Computed values

BeZnCd2SeTe3 (Cm) / r²SCAN+rVV10 (remark: doubtful: it includes the strain energy of another functional's geometry) / enthalpy of mixing ΔH_mix from the Cm end members BeZn3SeTe3 and BeCd3SeTe3: 8.372 meV per atom